Simulation summary

orthorhombic yttrium orthoaluminate (YAlO<sub>3</sub>) (space group #74) was studied in DFT (PBE), where its E<sub>f</sub> equals -3.27 eV per atom. Measurements on YAlO3 (perovskite, Pnma) find a formation enthalpy of -1813.4 kJ/mol (298 K). rhombohedral ordered LiTa<sub>0.5</sub>Nb<sub>0.5</sub>S<sub>3</sub> (space group #148) was studied in DFT (PBE) (remark: doubtful: it includes the strain energy of another functional's geometry), where its E<sub>f</sub> equals -0.95 eV per atom. Within DFT (PBEsol), orthorhombic ordered TiSi<sub>0.5</sub>Ge<sub>1.5</sub> (space group #21) is found to have an E<sub>f</sub> of -0.54 eV per atom. monoclinic ordered GeS<sub>0.5</sub>Se<sub>0.25</sub>Te<sub>0.25</sub> (space group #12) was studied in DFT-LDA, where its E<sub>f</sub> equals -0.32 eV per atom.